[r2SCAN] Dy3GaTe2 [#12], temperature: 300: Γ_4ph/Γ_total of heat-carrying phonons (r2SCAN, 300 K) = 9.6 %, phonon MFP at 50% of cumulative κ_L at 300 K from the Boltzmann transport equation with r2SCAN = 34.8 nm